First-principles data

DFT (r2SCAN) gives ScMg2AlB8 [P6/mmm] an incompressibility of 174 GPa. DFT (r2SCAN) gives the (10-10) 4H-ZnS surface a surface energy per unit area of 0.64 J/m². r2SCAN+rVV10 gives Cs3BiTe3 [No. 15] a magnetization M of 0.00 μB per atom. r2SCAN+rVV10 predicts that 6R-TaS2 [No. 160] has an incompressibility of 54 GPa. r2SCAN+U predicts that Nb6V3O11 [No. 164] (remark: the magnetic order is undecided) has a highest magnetic moment on any atom of 2.12 Bohr magnetons, a magnetization of 0.00 T, an absolute spin polarisation at the Fermi level of 0.00 % and a min(E_non-FM) − EFM of -34 meV per magnetic atom. r2SCAN+rVV10 predicts that Ti2O3(TeO3) [No. 14] has a modulus of elasticity in shear of 38 GPa and an elastic modulus (E) of 94 GPa. r2SCAN+rVV10 gives CsTlIn2O4 [I-4] an E_f of -1.49 eV atom⁻¹. Boltzmann equation in r2SCAN, with Mn's mass set to 65.4 gives Zn2MnO3 [No. 36] (temperature: 300, mass of: Mn, mass: 65.4) a mean relative phonon linewidth at 300 K (BTE, r2SCAN, one element's mass changed) of 0.96 %, a relative coherence contribution to the lattice thermal conductivity at 300 K (BTE, r2SCAN, one element's mass changed) of 2.24 %, a Γ_4ph/Γ_total of heat-carrying phonons at 300 K (r2SCAN, BTE, mass of one element changed) of 16.9 % and a mean free path above which phonons carry half of the heat at 300 K (Boltzmann transport equation, r²SCAN, altered mass for one element) of 49.6 nm. evGW0 from r2SCAN predicts that Mg2Ga2SeS4 [No. 164] has a minimum direct band gap (evGW0) of 2.21 eV. DFT (r2SCAN) predicts that SrAlSn [No. 194] has an atomic volume of 28.8 A^3/atom. HSE06, with r2SCAN's spin-orbit correction gives Ca2LaGa3O8 [No. 26] (wavelength: 193, thickness: 2000, diameter: 80, bias: 5, gap: HSE06, bands: semilocal) a calculated energy gap of the photodiode's absorbing layer of 4.54 eV. optB86b-vdW gives (SF3)(BF4) [No. 196] an E_f of -2.22 eV atom⁻¹. Experimentally, (SF3)(BF4) (phase not stated) has a formation enthalpy of -2025 kJ/mol (298 K). r2SCAN+rVV10, for the best-conducting or the mean polarisation gives PrNdTe2 [No. 186] (remark: above a zero of ε1 at 2.27 eV that is too damped to count) a lowest plasmon energy for the most conductive or the average polarisation of 15.17 eV. Meep, on r2SCAN with the gap of HSE06 gives Ag4Cd4Ga3AlTe6Se6 [No. 3] a wire-grid polarizer extinction ratio at 248 nm of 56.8 dB and a TM transmittance of the wire-grid polarizer at 248 nm of 41 %. perturbation theory (r2SCAN) predicts that ordered Sn0.25Ge0.75Se [No. 160] (temperature: 900, bands: hse06, carriers: electrons, doping: 19) has an electronic dielectric constant supplied to AMSET of 25.6. r2SCAN, harmonic predicts that Sr17LaCoTi6Ge2O36 [No. 107] has a lowest zone-center optical phonon frequency from r2SCAN (imaginary modes shown as negative) of 21 1/cm, a r2SCAN wavenumber of the highest optical mode at Γ excluding the non-analytical term of 655 1/cm, a min. cell-doubling phonon freq. (r2SCAN, imaginary as negative) of 11 1/cm, a r²SCAN minimum phonon frequency (negative if imaginary, otherwise set to 0) of 0 1/cm, a maximum phonon wavenumber at the r2SCAN level of 841 1/cm and a r2SCAN phonon frequency averaged over all modes of 303 1/cm. phonons alone in r2SCAN, at 300 K predicts that MgAg3 [No. 166] (spin-orbit: if heavy) has an intrinsic (phonon-limited) resistivity ρe-ph at T = 300 K (r²SCAN plus SOC correction, if any) of 3.81 uOhm cm and a r2SCAN electron mean free path at 300 K, including any spin-orbit correction of 27.8 nm. DFT (r2SCAN) gives the (100) LiBO2 surface [No. 36] a surface energy per unit area of 0.29 J/m². DFT (r2SCAN) predicts that Re4Os4Ge13 [No. 15] has an atomic volume of 15.3 A^3/atom. r2SCAN+U predicts that Ca2AgNi2V2O8(AsO4) [No. 14] has an atomic volume of 12.4 A^3/atom. DFT (r2SCAN) predicts that Ni5Si3 [No. 38] has a calculated density of 6.70 g cm⁻³, a decomposition energy ΔEd (compound minus competing phases) of 113 meV per atom, a cohesion energy of 5.06 eV atom⁻¹ and a N(EF) of 0.45 per eV per atom. DFT (r2SCAN) predicts that AgWO3 [Pm-3m] has an atomic volume of 11.8 A^3/atom. DFT (r2SCAN) predicts that NaLi3Be2F8 [No. 51] has an incompressibility of 58 GPa. Boltzmann equation in PET-MAD, on a structure that the potential relaxed and DFT didn't predicts that HgZnGeTe4 [I-4] (temperature: 300) has an average lattice thermal conductivity at 300 K from the Boltzmann transport equation with a machine-learned potential of 1.66 W/(m K), a largest principal value of the lattice thermal conductivity tensor at 300 K (machine learning interatomic potential, phonon BTE) of 1.78 W/(m K), a smallest eigenvalue of κ_lat (ML potential, phonon BTE, T = 300 K) of 1.60 W/(m K), a κL,max/κL,min at 300 K (MLIP, BTE) of 1.11, a directionally averaged lattice thermal conductivity κL of the isotopically pure crystal at 300 K from the phonon BTE with an ML potential of 1.68 W/(m K) and a mean relative phonon linewidth at 300 K (BTE, machine-learning potential) of 1.95 %.